First-principles data

Within GGA-PBEsol, Na(0001) surface [No. 194] (film thickness 6.2 Å) is found to have a calculated E_gap of 0.00 eV. When bulk Na (phase not stated) is measured, the band gap is 0 eV (a metal, no gap).

Within GGA-PBE, Y2O3 [R-3c] is found to have a lattice parameter a of 5.792 Å, a c lattice constant of 15.15 Å, a ρ of 5.110 g cm⁻³, a mean distance to the closest neighbouring atom of 2.240 Å and an average distance d_avg from Y to the 6 nearest atoms of 2.300 Å. Experimentally, Y2O3 (Ia-3) has a density of 5.01 g/cm³ (theoretical density).

Within GGA-PBEsol, a substitutional Si impurity at the Ga site (site 2 of 3) in a sheet of GaTe (doped with 16.7% silicon) is found to have a lattice parameter a of 4.142 Å, a b of 23.14 Å, a vertical height h between the lowest and highest atoms of 5.435 Å, a mean dopant–neighbour distance over the 4 closest atoms of 2.573 Å and a per-atom area change ΔA/A0 of 0.517 %.

Within GGA-PBE, ordered GeS1.5Se0.5 [No. 166] is found to have a formation energy per atom of -0.26 eV per atom.

CoPtOSe [No. 160] was studied in MACE-MPA-0 (machine-learned potential) (remark: doubtful: it relaxed to a cell whose proportions differ from the given one's by over 8%), where its lowest optical phonon frequency at Γ (imaginary shown as negative) equals 77.09 cm⁻¹.

Within GGA-PBEsol, a slab cut parallel to the (010) plane of NiFeB2 (thickness t ≈ 9 Å (ordered-cell indices)) is found to have a density of states within about 0.2 eV of the Fermi energy of 0.452 states/eV per atom.

HfGeSi4N8 [No. 6] was studied in GGA-PBEsol, where its average distance d_avg from Ge to the 4 nearest atoms equals 1.844 Å and its average distance d_avg from Hf to the 4 nearest atoms equals 1.977 Å.

Zn substituting for Al in TiNbRu4Al2 [R-3m] (25% Zn) was studied in LDA (remark: doubtful), where its density of states within about 0.4 eV of the Fermi energy equals 0.574 states/eV per atom.

Within GGA-PBE, a (001) film of ScN (about 11 Å thick) is found to have a conduction band minimum below the vacuum level of 3.51 eV.

Within r2SCAN+rVV10, a substitutional N impurity at the C site in PbSc3C [No. 123] (doped with 25% nitrogen, biaxially strained by -1.5% in the ordered crystal's own (001) plane) is found to have a density of states within about 0.4 eV of the Fermi energy of 0.491 states/eV per atom.

Within revPBE, zinc blende BP(110) surface (film thickness 11.2 Å) is found to have an ionisation energy of 5.47 eV.

A 2D sheet of PtSSe [No. 11] (3-layer) was studied in PBE+D3(BJ), where its conduction band minimum below the vacuum level equals 4.74 eV.

Within LDA, the (0001) surface of K3P [P63/mmc] (19.4 Å film) is found to have a conduction band minimum below the vacuum level of 2.02 eV.

2H-AlP(10-10) surface (film thickness 10.0 Å) was studied in PET-OMAD-S+D3(BJ) (machine-learned potential), where its surface energy γ equals 1.17 J m⁻².

SnHf(11-20) surface [No. 166] (film thickness 11.2 Å) was studied in GGA-PBEsol, where its workfunction equals 3.64 eV.

Within PET-OMat-S+D3(BJ) (machine-learned potential), a neutral vacant In site (site 1 of 2) in epsilon-InSe (32-atom simulation cell, Se-rich chemical potentials) is found to have a defect formation energy of 1.28 eV.